compound & symmetry & system & method & remark & result \\
\hline
Cu monomer on Mo(110) with a quarter of the first-layer atoms replaced by Ir & - & - & r2SCAN+rVV10 & not checked against measurements; the added element's arrangement is assumed & minimum activation energy for surface diffusion by hopping 0.462 eV \\
aqueous cleavage of the Si-O bond of SiF3-OGe(OH)3 (a cluster model of SiGe's oxide) by water (helped by H3PO4) & - & 3 further explicit waters, etchant at 1 mol/L, associative path & ωB97M-V/SMD//B3LYP-D4 & this method missed its lab check & electronic energy change on forming the reactant complex from the isolated reactants -40.3 kJ mol⁻¹; electronic energy of the Si–O bond-forming first transition state with respect to the separated reactants -41.9 kJ mol⁻¹; ΔE$_{elec}$ of the first intermediate (adduct) vs. separated reactants -71.3 kJ mol⁻¹; E$_{el}$(TS2, Si–O forming) − E$_{el}$(separated reactants) -45.5 kJ mol⁻¹; ΔE$_{elec}$ of INT2 (adduct) vs. separated reactants -76.8 kJ mol⁻¹; relative electronic energy of TS3 (Si–O scission with H transfer, separated reactants = 0) -36.5 kJ mol⁻¹ \\
gas-phase dissociative ionization e⁻ + BMe(OH) → BMe⁺ + OH + 2 e⁻ & - & - & PBE0-D3(BJ)//ωB97X-D3(BJ) & not checked against measurements & E$_{th}$ (thermochemical, 0 K) 13.90 eV \\
amorphous gallium zinc oxide with an atomic Ga:Zn ratio of 5:1 & - & O atom (bonded to 2 Ga and 1 Zn; to 3 Ga and 1 Zn without the defect; 1.91 Å from the defect) at an O vacancy holding one H (charge +1; as H on metal; the missing O was bonded to 3 Ga; nearest metals Ga at 1.7 Å, Ga at 1.8 Å, Ga at 2.2 Å, Ga at 3.5 Å and Ga at 3.5 Å) & DFT-r2SCAN & such values missed their lab check; a learned potential made the glass & C_Q (e²qQ/h) of ¹⁷O 5.61 MHz; electric field gradient asymmetry parameter 0.54 \\
C$_2$H$_4$ on Ni(111) & - & - & r2SCAN+rVV10//rev-vdW-DF2 & the same calculation in rev-vdW-DF2 missed its lab check & ΔE$_{ads}$ (negative for stable adsorption) -1.29 eV; formation energy with CH$_4$(g) and H$_2$(g) as reference states 1.33 eV \\
amorphous In-Zn oxide (In:Zn = 1:3) & - & Zn atom (bonded to 4 O; 2.61 Å from the defect) at interstitial H (charge -1; as a hydroxyl; nearest metals Zn at 2.0 Å, Zn at 2.2 Å, Zn at 2.6 Å, In at 2.6 Å and Zn at 2.7 Å) & DFT-r2SCAN & not checked against measurements; a learned potential made the glass; it may ionize in a larger cell; metals trap two of the electrons, and in HSE06 such forms are almost never as stable as charge +1; without the cell's charged background, about 0.2 eV higher per unit of positive charge; with the core hole its sign may differ & Zn 1s BE shift (initial state only) vs. mean Zn BE of the defect-free film -0.12 eV; Zn 1s binding energy shift without final-state effects, relative to the same atom in the absence of the defect 0.19 eV \\
O-site vacancy in 1:1 In:Zn amorphous oxide (cation atomic ratio) & - & 162-atom sample no. 6 & HSE06 + transition-state theory with r2SCAN prefactors & a learned potential made the glass; not checked against measurements & diffusion activation energy of the defect (charge state +2, 100–400 °C) 1.19 eV; log10 of the Arrhenius prefactor of the diffusivity in cm²/s for charge +2 between 100 and 400 °C -2.6 \\
amorphous In-Ga-Zn oxide (In:Ga:Zn = 2:1:1) & - & O atom (bonded to 1 In and 2 Ga at 1.82 to 2.11 Å), defect-free, quenched sample 3 & DFT-r2SCAN & such values missed their lab check; a learned potential made the glass & C_Q (e²qQ/h) of ¹⁷O 3.36 MHz; electric field gradient asymmetry parameter 0.85 \\
gaseous IrFCl2 & - & name: dichlorofluoroiridium & PBE0-D3(BJ)//ωB97X-D3(BJ) & not checked against measurements; a ground state's spin is unsure & adiabatic ionisation potential (AIP) 9.76 eV \\
H$_3$O⁺-promoted hydrolysis of the Si–N bond of the Si3N4 model cluster Si(OH)$_3$-NH$_2$ in water & - & 4 further explicit waters, etchant at 1 mol/L, associative path & r2SCAN-D4/SMD//B3LYP-D4 & this method missed its lab check; the change with temperature is unreliable; ωB97M-V's Si-N barriers are far below those from measured etch rates & log10(k$_{Eyring}$/s⁻¹) per bond at 80 °C with 1 mol/L etchant 9.2; log10(k$_{Eyring}$/s⁻¹) per bond at 160 °C with 1 mol/L etchant 9.9 \\
IrCuB & Fdd2 & r2SCAN structure, axes c < a < b & DFT-HSE06 & - & average Fermi velocity 5.52 ×10⁵ m/s \\
hydroxylated α-cristobalite SiO$_2$(101) (4.9 OH/nm², single silanols) & - & etch step (*O)3HfF + HF(g) → (*O)2HfF2···*OH (HF adding across the Hf-O back bond; Hf in place of the reacting Si atom), 1.63 nm² cell & rev-vdW-DF2//r2SCAN+rVV10 & r2SCAN+rVV10 missed its lab check on barriers; a lower path may exist & reaction barrier measured from the adsorbed initial state 0.39 eV; TS energy relative to isolated reactants -0.44 eV; reverse barrier height 0.35 eV \\
the reaction SiHCl2* → SiCl2* + H* on Si-terminated PtSi(011) (axes b < a < c) & - & - & optB88-vdW//rev-vdW-DF2 & the same calculation in rev-vdW-DF2 missed its lab check & E$_{TS}$ − E$_{IS}$, with the adsorbed reactant as initial state 0.58 eV \\
the aqueous cleavage of the Ga-O bond of Ga(OH)2(H2O)-OZn(OH)(H2O)2 (a cluster model of an oxide of In, Ga, Zn or Sn, such as IGZO or ITO) by HCl & - & 3 further explicit waters, etchant at 1 mol/L, its parts already together, a path on which the metal first binds the new group & ωB97M-V/SMD//B3LYP-D4 & this method missed its lab check; the metal has fewer neighbors than in many solids, so may react far more easily than its film; the metal may hold too few waters; ωB97M-V's barriers on metals are below measured ones; forms with a further bridge, which can be much lower, were left out & gas-phase electronic term ΔE‡_gas of the Gibbs energy of activation at 25 °C 64.3 kJ mol⁻¹; implicit solvation term in ΔG‡ (25 °C) -17.6 kJ mol⁻¹; zero-point energy contribution to the Gibbs free energy of activation at 25 °C -6.8 kJ mol⁻¹; thermal enthalpy part of the Gibbs energy barrier at 25 °C 1.6 kJ mol⁻¹; -TΔS term in the Gibbs free energy barrier at 25 °C -3.9 kJ mol⁻¹ \\
an isolated pair of neutral Mn and Co atoms & - & lowest electronic state found, relative to the separate atoms & scalar-relativistic PBE0 & not checked against measurements & interaction energy at a separation of 1.2 Å 20.48 eV; interaction energy at a separation of 1.3 Å 12.85 eV; interaction energy at a separation of 1.4 Å 7.857 eV; interaction energy at a separation of 1.5 Å 4.937 eV; interaction energy at a separation of 1.6 Å 3.261 eV; interaction energy at a separation of 1.8 Å 0.909 eV \\
isolated neutral Li–Zn atom pair & - & lowest electronic state found, relative to the separate atoms & scalar-relativistic r2SCAN & not checked against measurements & interaction energy at a separation of 0.3 Å 749.9 eV; interaction energy at a separation of 0.35 Å 512.6 eV; interaction energy at a separation of 0.4 Å 366.2 eV; interaction energy at a separation of 0.45 Å 270.7 eV; interaction energy at a separation of 0.5 Å 204.6 eV; interaction energy at a separation of 0.6 Å 120.4 eV \\